Simulation summary

[r2SCAN+SOC] hexagonal CaLa₂Ag₆ (space group P6/mmm), -2.4% uniaxial strain along [11-20]: theoretical bandgap = 0.00 eV
[HISS] orthorhombic Ti₃TaCo₄Ge₄ (space group Pmm2): theoretical bandgap = 0.00 eV
[PBEsol+U] monoclinic KNaMnCl₆ (space group C2), spins parallel: theoretical bandgap = 1.09 eV
[DFT (LDA)] Mo3S4Se2 (space group Cm), +1.5% biaxial strain in the (001) plane: theoretical bandgap = 0.89 eV
[DFT (LDA)] trigonal In₃Al₃As₅Sb (space group P3m1): theoretical bandgap = 0.00 eV
[DFT-HSE06] orthorhombic V₆MnCo (space group Cmmm), at 5 GPa: theoretical bandgap = 0.00 eV
[DFT (LDA)] tetragonal Y₃ZnN (space group P4/mmm): theoretical bandgap = 0.00 eV
[OFR2] hexagonal TiNi₃Ge₂ (space group P6₃/mmc): theoretical bandgap = 0.00 eV
[mBEEF] hexagonal Zr₃PtNiZnAl₃ (space group P6̄): theoretical bandgap = 0.00 eV
[mBEEF] triclinic C₁₄H₄Br₁₀ (space group P1̄), at 2 GPa: theoretical bandgap = 3.05 eV
[DFT-PBEsol] hexagonal Ti₂ZnN (space group P6₃/mmc), +1.12% shear strain between [0001] and [11-20]: theoretical bandgap = 0.00 eV
[DFT-PBEsol] orthorhombic Mn₇LiCu₄ (space group Pmm2) (remark: doubtful): theoretical bandgap = 0.00 eV
[DFT-HSE06] rhombohedral Rb₂KAu₃Bi₂ (space group R3̄m), +1.5% shear strain between [0001] and [11-20]: theoretical bandgap = 1.48 eV
[N12-SX] monoclinic Ag₄SiGeS₆ (space group Cm), at 8 GPa: theoretical bandgap = 1.66 eV
[DFT-r2SCAN] rhombohedral YHfN₂ (space group R3̄m): theoretical bandgap = 0.00 eV
[DFT-r2SCAN] antifluorite rubidium oxide, at 2 GPa: theoretical bandgap = 2.03 eV
[DFT-HSE06] tetragonal NaPb₂F₅ (space group I4/mmm): theoretical bandgap = 5.23 eV
[DFT-HSE06] Y2Zr2Se3S3 (space group Pm): theoretical bandgap = 0.00 eV
[DFT-PBEsol] rhombohedral Sc₂Co₃Sn₂ (space group R3m): theoretical bandgap = 0.00 eV
[DFT-PBEsol] orthorhombic Cd₄Mg₄Se₇Te (space group Pmm2): theoretical bandgap = 1.14 eV
[DFT-r2SCAN] rhombohedral NaYIn₂I₆ (space group R3): theoretical bandgap = 3.02 eV
[GW (G₀W₀@r2SCAN)] triclinic Ge₂Bi₂Te₅ (space group P1), P1 order with 44% unlike pairs: theoretical bandgap = 0.69 eV
[DFT-HSE06] trigonal TlNiAlF₆ (space group P312) (remark: doubtful: two programs disagree under PBEsol): theoretical bandgap = 5.95 eV
[DFT-HSE06] tetragonal Nb₄FeIr₃ (space group I4/mmm): theoretical bandgap = 0.00 eV
[DFT-HSE06] monoclinic BiSbTe₂O₇ (space group C2/m): theoretical bandgap = 3.66 eV
[B1WC] triclinic SrAsP₂ (space group P1̄), on the lattice of BaAsP2: theoretical bandgap = 1.34 eV
[DFT-HSE06] ReTe2Cl12 (space group P-1), -1.2% uniaxial strain along [001]: theoretical bandgap = 2.35 eV
[r2SCAN+rVV10] rhombohedral Co₃Pt₂Fe₃ (space group R3̄m): theoretical bandgap = 0.00 eV
[DD-PBE0] rhombohedral SrPtCl₆ (space group R3̄m): theoretical bandgap = 3.39 eV
[HSE12s] monoclinic C₆H₈N₂O₂ (space group P2₁/c), at 1.5 GPa: theoretical bandgap = 3.14 eV
[DFT-HSE06] Au3Mg (space group I4/mmm), +2% uniaxial strain along [001], other dimensions held: theoretical bandgap = 0.00 eV
[B1WC] ilmenite cadmium metastannate (space group R3̄): theoretical bandgap = 2.54 eV [lab value: band gap 3.07 eV (ilmenite)]